compound	symmetry	system	functional	remark	result
Pd at the Σ5 (210)[001] symmetric tilt grain boundary in fcc Rh	-	one solute atom per 0.81 nm²	DFT-r2SCAN	only its sign was checked against measurements; the host has moments that may be an artifact	Δ(2γ_int) per solute atom in the Rice-Wang model, solute at its most stable site on either fracture surface (negative = embrittling) -0.38 eV; segregation-induced change in ideal work of fracture per unit area, solute at its most stable site on either fracture surface -0.08 J/m2
restructured amorphous SiO2 surface bearing free OH groups following uptake of 4.1 HCl per nm²	-	lateral cell area of 1.45 nm²	r2SCAN+rVV10	a rebuilt layer, which a real surface needn't reach; one patch of a glass that a learned potential made	conduction band minimum of the slab's upper half relative to vacuum -2.38 eV
ScF3(100) at its fivefold site	-	reaction Sc(N2H4)* + 3 F* → Sc vacancy + ScF3(N2H4)(g) at a top Sc atom (originally bonded to 5 F), lateral cell area of 1.62 nm²	rev-vdW-DF2//r2SCAN+rVV10	not checked against measurements; includes a rearrangement of the surface; the vacancy's form may be peculiar to r2SCAN+rVV10	energy cost of releasing the etch product from the surface into the gas phase 5.46 eV
borosilicate glass with four B to 15 Si (modelled as Si30B8O72)	-	one N2 molecule, at one cell's bottleneck, in a ring of 6 Si, 2 B and 8 O atoms, centred 1.99 Å from the nearest atom of the undisturbed glass, closest contact N to O 2.64 Å	r2SCAN on r2SCAN+rVV10 geometries	not checked against measurements; the glass is a bond-switching model	activation energy for permeation, from the gas phase to the top of the easiest path through the glass 0.96 eV; diffusion barrier (highest point on the lowest-barrier path through the glass, relative to the lowest-energy site) 1.07 eV
isolated Os⁰–Ir⁰ atom pair	-	lowest electronic state found, head-on collision, vs. center-of-mass energy	scalar-relativistic Hartree-Fock	not checked against measurements; lacks spin-orbit coupling, which matters here	minimum interatomic separation R_min in a collision at 3 eV 1.948 angstrom; minimum interatomic separation R_min in a collision at 10 eV 1.710 angstrom; minimum interatomic separation R_min in a collision at 30 eV 1.468 angstrom; minimum interatomic separation R_min in a collision at 100 eV 1.225 angstrom; minimum interatomic separation R_min in a collision at 300 eV 1.002 angstrom
a-Ga-Zn-O (cation ratio Ga:Zn = 1:2)	-	Zn atom (bonded to 3 O; to 4 O without the defect; 2.67 Å from the defect) at interstitial H (charge -1; as H on metal; nearest metals Zn at 1.7 Å, Ga at 1.7 Å, Zn at 2.7 Å, Zn at 3.0 Å and Zn at 3.1 Å)	DFT-r2SCAN	not checked against measurements; a learned potential made the glass; usually not the lowest form at this charge; without the cell's charged background, about 0.2 eV higher per unit of positive charge; with the core hole its sign may differ	Zn 1s binding energy shift without final-state effects, relative to the Zn average in the defect-free film 0.75 eV; ΔE_B(Zn 1s, initial state) with respect to the same site in the defect-free cell 0.80 eV
aminated monoclinic HfO2(001), with 3.8 bridging NH2 and 3.8 bridging OH per nm²	-	reaction N-H* + SiH3(NiPr2) → N-SiH3* + HNiPr2 (first ligand exchange), periodic cell with a 1.06 nm² cross section	HSE06-D3(BJ)//r2SCAN+rVV10	r2SCAN+rVV10 missed its lab check on barriers	activation energy from the adsorbed state 0.91 eV; relative energy of the TS (separated reactants = 0) 0.01 eV; reverse barrier from the adsorbed products 0.55 eV
NiSi2	Fm-3m, no. 225	Fe diffusing by the vacancy mechanism, substitutional on the Ni site, paired with V_Ni	PBEsol on r2SCAN geometries	not checked against measurements	solute–vacancy binding enthalpy at 0 K (positive when the pair is bound) -0.01 eV